DFT results

Formula & Symmetry & Method & Result \\
\hline
tetragonal In3Tm2 & No. 83 & r²SCAN, at 300 K with vibrations & volume at 300 K with vibrations by r2SCAN 25.31 Å³ per atom \\
monoclinic Cu2SiTe3 (010) & No. 9 & r²SCAN+rVV10 & surface energy 0.53 J/m² \\